First-principles data

cubic ordered AlSb0.125As0.875 (F-43m, #216), Ta(Al) defect, site 16e of an ordered alloy, 4 As neighbours, ⟨d⟩ = 2.48 Å by r2SCAN with HSE06 band edges → highest stable charge state 2 e, lowest thermodynamically stable charge state 0.00 e
tetragonal ordered Ga0.5Al0.5Sb (P-4m2, #115), Ag(i) defect, atomically ordered alloy by DD-RSH-CAM (remark: a lower state may be missing; a further charge may be stable; this method missed its lab check) → highest stable charge state 1 e
gallium phosphide, Bi(P) defect by hybrid DFT (HSE06) → highest stable charge state 1 e, lowest thermodynamically stable charge state 0.00 e
YAG (YAG), Fe(Al) defect, Wyckoff position 24d, coordinated by 4 O at an average distance of 1.77 Å by hybrid DFT (HSE06) (remark: this method missed its lab check) → highest stable charge state 2 e, lowest thermodynamically stable charge state -1 e
tetragonal ordered Mg0.5Zn0.5Se (P-4m2, #115), Bi(Zn) defect, atomically ordered alloy by hybrid DFT (HSE06) (remark: a charge may not be stable; a further charge may be stable) → highest stable charge state 1 e
B-niobium pentoxide, Co(Nb) defect by hybrid DFT (HSE06) (remark: a further charge may be stable; this method missed its lab check) → highest stable charge state 5 e, lowest thermodynamically stable charge state -3 e
ferroelectric lithium niobate (R3c, #161), Ir(Nb) defect by DD-RSH-CAM (remark: a charge may not be stable) → highest stable charge state 3 e, lowest thermodynamically stable charge state -3 e
cristobalite-like germanium diselenide (I-42d, #122), Au(i) defect by hybrid DFT (HSE06) (remark: a lower state may be missing; a further charge may be stable; this method missed its lab check) → highest stable charge state 1 e, lowest thermodynamically stable charge state 0.00 e
tetragonal hafnium oxide (P42/nmc, #137), Ni(Hf) defect by hybrid DFT (HSE06) (remark: a further charge may be stable; this method missed its lab check) → highest stable charge state 6 e, lowest thermodynamically stable charge state -4 e
rock-salt lead selenide, Mo(Pb) defect by hybrid DFT (HSE06) (remark: a further charge may be stable; this method missed its lab check) → highest stable charge state 1 e, lowest thermodynamically stable charge state 0.00 e
cubic ordered Ga0.25Al0.75P (P-43m, #215), As(i) defect, atomically ordered alloy by hybrid DFT (HSE06) (remark: a charge may not be stable; a lower state may be missing; the guest may have taken a host atom's site; a further charge may be stable; this method missed its lab check) → highest stable charge state 4 e
cadmium telluride, Ag(Cd) defect by r2SCAN+rVV10 with HSE06 band edges (remark: this method missed its lab check) → highest stable charge state 0.00 e, lowest thermodynamically stable charge state -1 e
BiSbTe3 (P2/m), Li on Sb's site, an ordered alloy by DD-RSH-CAM (remark: a further charge may be stable; this method missed its lab check) → highest stable charge state 0.00 e, lowest thermodynamically stable charge state -2 e
cubic ordered Mg0.75Cd0.25Te (P-43m, #215), Ir(Cd) defect, atomically ordered alloy by DD-RSH-CAM (remark: a charge may not be stable) → highest stable charge state 2 e
cubic ordered Ga0.875Al0.125As (F-43m, #216), Mg(i) defect, atomically ordered alloy by DD-RSH-CAM (remark: a further charge may be stable; a lower state may be missing; this method missed its lab check) → highest stable charge state 2 e, lowest thermodynamically stable charge state 0.00 e
ordered Hf0.5Zr0.5O2 (P-1, #2), Pb(Zr) defect, atomically ordered alloy by hybrid DFT (HSE06) (remark: a further charge may be stable) → highest stable charge state 0.00 e, lowest thermodynamically stable charge state -2 e